Simulation summary

With GGA-PBEsol, we obtain for Ag<sub>Au</sub><sup>0</sup> (next to 6 Ba and 1 Pd) in Ba<sub>6</sub>PdAu<sub>2</sub>Ag intermetallic (R3) (30-atom simulation cell) a D(E) averaged from about 0.4 eV below to about 0.4 eV above E<sub>F</sub> of 0.738 states/eV per atom.
With r²SCAN, we obtain for MnFe<sub>2</sub>Pd<sub>4</sub>Ni<sub>5</sub> intermetallic (P4mm) a D(E) averaged from about 0.4 eV below to about 0.4 eV above E<sub>F</sub> of 0.578 states/eV per atom, an electron spin polarization in an energy window around E<sub>F</sub> of -50.35 % and a largest on-site spin moment of 3.892 μB.
With r²SCAN, we obtain for As substituting for Al (next to 6 Al and 8 Ru) in Ru2Al3 (I4/mmm) (6.67% As) a D(E) averaged from about 0.4 eV below to about 0.4 eV above E<sub>F</sub> of 0.216 states/eV per atom.
Calculations on C<sub>i</sub><sup>0</sup> in NiAuSn<sub>4</sub> intermetallic (P4/mmm) (24-atom simulation cell) with BEEF-vdW yield a D(E) averaged from about 0.4 eV below to about 0.4 eV above E<sub>F</sub> of 0.447 states/eV per atom.
Calculations on V<sub>C</sub><sup>0</sup> (next to 3 Ta and 3 W) in titanium tungsten tantalum carbide (Ti<sub>2</sub>WTa<sub>2</sub>C<sub>5</sub>) (R3m) (40-atom simulation cell) with r²SCAN+SOC yield a D(E) averaged from about 0.4 eV below to about 0.4 eV above E<sub>F</sub> of 0.317 states/eV per atom.
With HSE12s, we obtain for Ag<sub>V</sub> in A15 SnV<sub>3</sub> (1/24 substitution) a D(E) averaged from about 0.4 eV below to about 0.4 eV above E<sub>F</sub> of 0.641 states/eV per atom.
Calculations on Cu<sub>Co</sub> (next to 6 Co, 3 Rh and 3 Ru) in Ru<sub>5</sub>Rh<sub>3</sub>Co<sub>4</sub> intermetallic (P3m1) (with 25% copper) with r²SCAN yield a D(E) averaged from about 0.4 eV below to about 0.4 eV above E<sub>F</sub> of 0.971 states/eV per atom, an electron spin polarization in an energy window around E<sub>F</sub> of -13.69 %, a M<sub>tot</sub> per cell of 5.878 μB and a largest on-site spin moment of 2.059 μB.
With GGA-PBEsol, we obtain for Sc<sub>15</sub>TaAg<sub>8</sub>Zn<sub>8</sub> intermetallic (I4mm) a D(E) averaged from about 0.4 eV below to about 0.4 eV above E<sub>F</sub> of 0.896 states/eV per atom.